| Formula | Space group | System | Method | Energy of formation [eV] |
|---|---|---|---|---|
| Zn$_{2}$CoSc$_{3}$ | P4/mmm, tetragonal | neutral Sc vacancy ($\mathrm{V_{Sc}}$) (next to 4 Co, 6 Sc and 4 Zn), 24-atom supercell, referenced to the pure elements | SevenNet-l3i5 (machine-learned potential) | 2.16 |